Computed values

We ran PBEsol on MgTi (space group Pm-3m) and found that its E_form is 0.29 eV atom⁻¹.

We ran rev-vdW-DF2 on hexagonal GeSb4Te7 (space group P-3m1) and found that its E_form is -0.12 eV atom⁻¹. In experiments on it, the formation enthalpy is -135.32 kJ/mol (layered tetradymite-like, 298 K, silver-saturated, extrapolated from 455-505 K, EMF of galvanic cells).

When Nb5ZrN6 (space group Cmmm) is calculated with WC, the E_form is -1.51 eV atom⁻¹.

We ran LAK on In7Cu2Ag2Au (space group P2) (remark: doubtful: it includes the strain energy of another functional's geometry) and found that its E_form is 0.04 eV atom⁻¹.

We ran BLYP on Sn2NiCo (space group Pnnm) and found that its E_form is 0.09 eV atom⁻¹.

When EuPt5Sn (space group R-3) is calculated with PBE+U, the E_form is -0.56 eV atom⁻¹.

We ran PET-MAD-S 1.6+D3(BJ) (machine-learned potential) on CaMgF4 (space group Cmcm) and found that its E_form is -3.99 eV atom⁻¹.

When Pb2LaNaO6 (space group Amm2) is calculated with PBE, the E_form is -1.42 eV atom⁻¹.

We ran MACE-MPA-0 (machine-learned potential) on LiLaOS (space group P4/nmm) and found that its E_form is -2.55 eV atom⁻¹.

When InBN2 (space group Amm2) is calculated with PET-OMAD-S (machine-learned potential) (remark: doubtful: it includes the strain energy of another functional's geometry), the E_form is -0.05 eV atom⁻¹.

We ran PET-MAD-S 1.6+D3(BJ) (machine-learned potential) on ordered CdS0.25Se0.75 (space group Pm) and found that its E_form is -0.77 eV atom⁻¹.

We ran PBEsol on Co2PtTiSi4 (space group Pm) and found that its E_form is -0.56 eV atom⁻¹.

We ran PBEsol on VTiO4 (space group Cmmm) and found that its E_form is -2.76 eV atom⁻¹.

When TaVO5 (space group I4mm) is calculated with r2SCAN (remark: doubtful: it includes the strain energy of another functional's geometry), the E_form is -2.56 eV atom⁻¹.

When Fe5B2Sn (space group I4/mcm) is calculated with PBEsol (remark: doubtful: it includes the strain energy of another functional's geometry), the E_form is -0.13 eV atom⁻¹.

We ran PBEsol on CoF3 (space group R-3c) (remark: doubtful: it includes the strain energy of another functional's geometry) and found that its E_form is -1.70 eV atom⁻¹. In experiments on it, the formation enthalpy is -790 kJ/mol (298 K).